DFT results

With MS-PBEl, we obtain for Ta₂VMo₅ (I4/mmm, #139) a volume of 15.8 Å³/atom.
With MACE-MPA-0+D3(BJ) (machine-learned potential), we obtain for C₁₄H₁₂N₂S₄ (P-1, #2) (pressure: 4 GPa) a volume of 9.8 Å³/atom.